Computed values

compound & symmetry & case & method & result \\
\hline
γ-P$_3$N$_5$ & - & at 300 K & r²SCAN & 50% thermal conductivity accumulation frequency 173 1/cm; 90% thermal conductivity accumulation frequency 397 1/cm \\
AuOF & R-3 & electrons & HSE06+SOC & S at carrier concentration 1e+18 cm⁻³ and T = 900 K -732 μV/K; S at carrier concentration 1e+19 cm⁻³ and T = 900 K -533 μV/K; S at carrier concentration 1e+20 cm⁻³ and T = 900 K -335 μV/K; S at carrier concentration 1e+21 cm⁻³ and T = 900 K -136 μV/K \\